am-SiO2 with a surface OH concentration of 4.1 per nm², In atom (bonded to 3 C, and to O of the surface) of intact adsorbed InMe3, at a coverage of 0.69/nm²
functional: r2SCAN+rVV10
remark: one small patch, and a learned potential made the glass; the surface is metastable, as it has a lower form
minimum In–C bond length: 2.16 Å
max. In-C bond distance: 2.18 Å
bond length between adsorbate In and surface O: 2.48 Å
height above the topmost non-hydrogen atom of the adsorbate-free surface: 1.2 Å